compound  symmetry  theory  result
C13H13O5PW  P-1  r²SCAN+rVV10  5d orbital population per W atom (occupied states) 5.2; occupied W 5d band center relative to the valence band maximum -2.20 eV; 1s orbital population per H atom (occupied states) 0.7; occupied H 1s band center relative to the valence band maximum -5.19 eV; 2p orbital population per C atom (occupied states) 2.7; occupied C 2p band center relative to the valence band maximum -4.86 eV
Zr  Fm-3m  r²SCAN  4d orbital population per Zr atom (occupied states) 3.1; zirconium 4d band centre (filled states only, Fermi level at zero) -1.40 eV
orthorhombic Ca2RuIrGe2  Ibam  r²SCAN  4p orbital population per Ge atom (occupied states) 3.3; germanium 4p band centre (filled states only, Fermi level at zero) -3.38 eV
tetragonal BaLa2Zn3  P4/mmm  r²SCAN  5p orbital population per Ba atom (occupied states) 6.0; barium 5p band centre (filled states only, Fermi level at zero) -14.17 eV; 5d orbital population per La atom (occupied states) 2.8; lanthanum 5d band centre (filled states only, Fermi level at zero) -1.53 eV; 4f orbital population per La atom (occupied states) 0.2; lanthanum 4f band centre (filled states only, Fermi level at zero) -0.88 eV
tetragonal Sc6CrS8  I4/mmm  r²SCAN  3d orbital population per Sc atom (occupied states) 1.9; 3d orbital population per Cr atom (occupied states) 4.8; chromium 3d band centre (filled states only, Fermi level at zero) -2.70 eV; 3p orbital population per S atom (occupied states) 4.8; sulfur 3p band centre (filled states only, Fermi level at zero) -5.06 eV
Ni3Mo2O8(SeO3)  P-1  r²SCAN+U  2p orbital population per O atom (occupied states) 4.9; occupied O 2p band center relative to the valence band maximum -3.31 eV
monoclinic Sr2Te3O8  C2/c  r²SCAN  5s orbital population per Te atom (occupied states) 1.3; occupied Te 5s band center relative to the valence band maximum -7.75 eV; 5p orbital population per Te atom (occupied states) 2.0; occupied Te 5p band center relative to the valence band maximum -3.56 eV; 2p orbital population per O atom (occupied states) 5.1; occupied O 2p band center relative to the valence band maximum -1.91 eV
YV2Ga4  I4/mmm  r²SCAN  4p orbital population per Ga atom (occupied states) 2.3; gallium 4p band centre (filled states only, Fermi level at zero) -3.41 eV
tetragonal Sc5CuAg4  P4/mmm  r²SCAN  3d orbital population per Sc atom (occupied states) 1.9; scandium 3d band centre (filled states only, Fermi level at zero) -1.76 eV; 3d orbital population per Cu atom (occupied states) 9.7; copper 3d band centre (filled states only, Fermi level at zero) -3.25 eV; 4d orbital population per Ag atom (occupied states) 9.7; silver 4d band centre (filled states only, Fermi level at zero) -5.39 eV
monoclinic Au7In2Ge2  C2/m  r²SCAN  4s orbital population per Ge atom (occupied states) 1.7; germanium 4s band centre (filled states only, Fermi level at zero) -8.33 eV; 4p orbital population per Ge atom (occupied states) 2.6; germanium 4p band centre (filled states only, Fermi level at zero) -3.94 eV
Y10Al4Ge11  C2/m  r²SCAN  4d orbital population per Y atom (occupied states) 2.1; yttrium 4d band centre (filled states only, Fermi level at zero) -2.04 eV; 3p orbital population per Al atom (occupied states) 2.1; aluminum 3p band centre (filled states only, Fermi level at zero) -3.34 eV; 4s orbital population per Ge atom (occupied states) 1.3; germanium 4s band centre (filled states only, Fermi level at zero) -8.59 eV
rhombohedral NaSn2Sb2  R-3m  r²SCAN+rVV10  5s orbital population per Sn atom (occupied states) 1.6; tin 5s band centre (filled states only, Fermi level at zero) -6.67 eV; 5p orbital population per Sn atom (occupied states) 2.4; 5s orbital population per Sb atom (occupied states) 1.7; antimony 5s band centre (filled states only, Fermi level at zero) -8.83 eV; 5p orbital population per Sb atom (occupied states) 3.6
trigonal CrNi3Sb4  P-3m1  r²SCAN  5p orbital population per Sb atom (occupied states) 3.5; antimony 5p band centre (filled states only, Fermi level at zero) -3.86 eV
Ti8C3N2  C2/m  r²SCAN  3d orbital population per Ti atom (occupied states) 2.7; titanium 3d band centre (filled states only, Fermi level at zero) -2.53 eV; 2p orbital population per C atom (occupied states) 3.4; carbon 2p band centre (filled states only, Fermi level at zero) -3.67 eV; 2p orbital population per N atom (occupied states) 4.2; nitrogen 2p band centre (filled states only, Fermi level at zero) -5.26 eV
C16H12Br2CuN8  P-1  r²SCAN+rVV10  3d orbital population per Cu atom (occupied states) 9.4; occupied Cu 3d band center relative to the valence band maximum -2.48 eV; 2p orbital population per C atom (occupied states) 2.8; occupied C 2p band center relative to the valence band maximum -5.50 eV; 2p orbital population per N atom (occupied states) 3.2; occupied N 2p band center relative to the valence band maximum -5.08 eV
Ag4MnTe4  I-42m  r²SCAN+rVV10  4d orbital population per Ag atom (occupied states) 9.8; silver 4d band centre (filled states only, Fermi level at zero) -4.22 eV; 3d orbital population per Mn atom (occupied states) 5.5; manganese 3d band centre (filled states only, Fermi level at zero) -3.14 eV; 5s orbital population per Te atom (occupied states) 1.8; tellurium 5s band centre (filled states only, Fermi level at zero) -11.24 eV
Ca2Ni3GaGe4  P-4m2  r²SCAN  3d orbital population per Ni atom (occupied states) 8.9; nickel 3d band centre (filled states only, Fermi level at zero) -1.99 eV; 4s orbital population per Ga atom (occupied states) 1.1; gallium 4s band centre (filled states only, Fermi level at zero) -7.56 eV; 4p orbital population per Ga atom (occupied states) 2.4; gallium 4p band centre (filled states only, Fermi level at zero) -4.49 eV
rhombohedral La7SnCl12  R-3  r²SCAN+rVV10  5p orbital population per Sn atom (occupied states) 3.0; tin 5p band centre (filled states only, Fermi level at zero) -1.97 eV; 3p orbital population per Cl atom (occupied states) 5.4; chlorine 3p band centre (filled states only, Fermi level at zero) -6.06 eV
orthorhombic V2Co3Ga  Cmmm  r²SCAN  4p orbital population per Ga atom (occupied states) 2.7; gallium 4p band centre (filled states only, Fermi level at zero) -3.96 eV
monoclinic Ti3Te3S  P21/m  r²SCAN  3d orbital population per Ti atom (occupied states) 2.9; titanium 3d band centre (filled states only, Fermi level at zero) -2.26 eV; 5s orbital population per Te atom (occupied states) 1.8; tellurium 5s band centre (filled states only, Fermi level at zero) -11.43 eV; 5p orbital population per Te atom (occupied states) 4.4; tellurium 5p band centre (filled states only, Fermi level at zero) -3.02 eV
Zr4MnNiAs2  Pm  r²SCAN  4d orbital population per Zr atom (occupied states) 3.2; zirconium 4d band centre (filled states only, Fermi level at zero) -1.94 eV; 3d orbital population per Mn atom (occupied states) 5.7; manganese 3d band centre (filled states only, Fermi level at zero) -2.53 eV; 3d orbital population per Ni atom (occupied states) 8.8; nickel 3d band centre (filled states only, Fermi level at zero) -2.20 eV
triclinic C8H18Cl4Si2  P-1  r²SCAN+rVV10  3p orbital population per Si atom (occupied states) 2.1; 2p orbital population per C atom (occupied states) 3.3; 1s orbital population per H atom (occupied states) 0.8; occupied H 1s band center relative to the valence band maximum -4.98 eV; 3p orbital population per Cl atom (occupied states) 5.4; occupied Cl 3p band center relative to the valence band maximum -2.70 eV
orthorhombic PTe2O7  Pca21  r²SCAN  3p orbital population per P atom (occupied states) 1.0; occupied P 3p band center relative to the valence band maximum -5.75 eV; 5s orbital population per Te atom (occupied states) 1.4; occupied Te 5s band center relative to the valence band maximum -8.85 eV; 5p orbital population per Te atom (occupied states) 1.7; occupied Te 5p band center relative to the valence band maximum -5.57 eV
monoclinic RbPdTe  C2/m  r²SCAN+rVV10  4p orbital population per Rb atom (occupied states) 6.0; rubidium 4p band centre (filled states only, Fermi level at zero) -11.77 eV; 4d orbital population per Pd atom (occupied states) 9.4; palladium 4d band centre (filled states only, Fermi level at zero) -2.54 eV; 5s orbital population per Te atom (occupied states) 1.8; tellurium 5s band centre (filled states only, Fermi level at zero) -11.34 eV
tetragonal Ca5PtAu4  P4/mmm  r²SCAN  5d orbital population per Pt atom (occupied states) 9.5; platinum 5d band centre (filled states only, Fermi level at zero) -2.79 eV; 5d orbital population per Au atom (occupied states) 9.9; gold 5d band centre (filled states only, Fermi level at zero) -4.76 eV
hexagonal MgNH  P6/m  r²SCAN  2p orbital population per N atom (occupied states) 4.9; occupied N 2p band center relative to the valence band maximum -1.90 eV; 1s orbital population per H atom (occupied states) 0.3; occupied H 1s band center relative to the valence band maximum -4.46 eV
orthorhombic Ba2Gd(CO3)2F3  Pbcn  r²SCAN  5p orbital population per Ba atom (occupied states) 5.9; occupied Ba 5p band center relative to the valence band maximum -10.27 eV; 5d orbital population per Gd atom (occupied states) 1.1; occupied Gd 5d band center relative to the valence band maximum -3.51 eV; 4f orbital population per Gd atom (occupied states) 7.1; occupied Gd 4f band center relative to the valence band maximum -2.29 eV
rhombohedral Na4PaNp3Se8  R-3m  r²SCAN+rVV10  4p orbital population per Se atom (occupied states) 4.7; selenium 4p band centre (filled states only, Fermi level at zero) -3.73 eV
K2Ca2Si2O7  P-31m  r²SCAN  3p orbital population per K atom (occupied states) 6.0; occupied K 3p band center relative to the valence band maximum -12.13 eV; 3p orbital population per Si atom (occupied states) 0.9; occupied Si 3p band center relative to the valence band maximum -3.40 eV; 2p orbital population per O atom (occupied states) 5.3; occupied O 2p band center relative to the valence band maximum -1.83 eV
LaAuSe2  Pbcm  r²SCAN+rVV10  5d orbital population per La atom (occupied states) 1.8; 4f orbital population per La atom (occupied states) 0.2; occupied La 4f band center relative to the valence band maximum -1.47 eV; 5d orbital population per Au atom (occupied states) 9.6; occupied Au 5d band center relative to the valence band maximum -3.72 eV; 4p orbital population per Se atom (occupied states) 4.6
tetragonal Bi2PtO4  P4/ncc  r²SCAN  6s orbital population per Bi atom (occupied states) 1.7; bismuth 6s band centre (filled states only, Fermi level at zero) -11.13 eV; 6p orbital population per Bi atom (occupied states) 1.4; bismuth 6p band centre (filled states only, Fermi level at zero) -6.02 eV; 5d orbital population per Pt atom (occupied states) 8.3; platinum 5d band centre (filled states only, Fermi level at zero) -3.62 eV
tetragonal TiPd9Sb2  P4/mmm  r²SCAN  5p orbital population per Sb atom (occupied states) 3.1; antimony 5p band centre (filled states only, Fermi level at zero) -4.91 eV